Computed values

At the GGA-PBEsol level, the band of the Si-O stretch of O bonded to Hf and Si (mixed with the C-C stretch of CH3 bonded to C; the higher in wavenumber of 2 such; 2 modes per cell) at the reacting site after the step O-H* + (O)2Hf(NEtMe)2* → (O)3Hf(NEtMe)* + HNEtMe (earlier: Hf(NEtMe)4 binds at O-H and loses NEtMe as HNEtMe, then the grafted group loses NEtMe as HNEtMe to another O-H) on amorphous SiO₂ surface model (OH coverage = 4.1 nm⁻²) (1.5 nm² cell) (remark: not checked against measurements; one small patch, and a learned potential made the glass; the product may have lower forms; rough, from few k-points) shows an infrared intensity (per cell, summed over both in-plane directions) of 70 km/mol.